hexagonal titanium arsenide TiAs [P6_3/mmc], in the TiS lattice; r²SCAN; electronic density of states near the Fermi level (within about 0.2 eV) 0.974 states/eV per atom; Fermi velocity averaged over the Fermi surface 3.202 10⁵ m/s
cubic intermetallic Cr3Ga [Pm-3n]; LDA; electronic density of states near the Fermi level (within about 0.2 eV) 0.655 states/eV per atom
A15 Mo3Al, at a pressure of 12 GPa; r²SCAN; electronic density of states near the Fermi level (within about 0.2 eV) 0.383 states/eV per atom
cubic cesium mercury bromide CsHgBr3 [Pm-3m], in the CsCdBr3 lattice; PBE+D3(BJ) (remark: doubtful); electronic density of states near the Fermi level (within about 0.2 eV) 0.142 states/eV per atom